Calculated properties

Crystal & Symmetry & Case & Method & Remark & Isotropic hyperfine coupling constant of ¹⁷⁷Hf [MHz] & Axial part (A∥ − A$_{iso}$)/2 of the ¹⁷⁷Hf hyperfine tensor [MHz] \\
\hline
monoclinic HfO$_2$ & - & nitrogen atom occupying an oxygen lattice site next to an indium atom occupying a hafnium lattice site, charge +3, spin 1/2, on the O site with 3 Hf at a mean 2.08 Å, about C1 symmetry, nucleus: Hf with 7 O at 2.03 to 2.31 Å, 3.1 Å from the atom with the most spin & PBEsol on HSE06 geometries & the isotropic part lacks core polarization & 26.3 & 2.38 \\
HfZrO4 & Pc & Sc on Hf's site, polar orthorhombic phase, Hf and Zr in alternate (001) planes, charge 0, spin 1/2, about C1 symmetry, nucleus: Hf with 7 O at 2.03 to 2.25 Å, 2.25 Å from the atom with the most spin & PBEsol on HSE06 geometries & a lower, rearranged state exists; the isotropic part lacks core polarization & -11.7 & -0.34 \\
hafnon (HfSiO$_4$) & - & yttrium atom occupying a hafnium lattice site next to a lanthanum atom occupying a hafnium lattice site, charge 0, spin 1, about C1 symmetry, nucleus: Hf with 8 O at 2.03 to 2.29 Å, 2.09 Å from the atom with the most spin & PBEsol on HSE06 geometries & the defect's images may have set the spin's place; the isotropic part lacks core polarization & -6.13 & -0.21 \\
α-Al2O3 & R-3c & Hf on Al's site next to a vacancy of O, charge -1, spin 1, about C1 symmetry, nucleus: Hf with 5 O at 2.09 to 2.40 Å, part of the defect and with the most spin & PBEsol on HSE06 geometries & hardly checked against measurements for such a metal; the ground state is unsure; the orbital term is left out, and may be large; the isotropic part lacks core polarization & 11.1 & 1.45 \\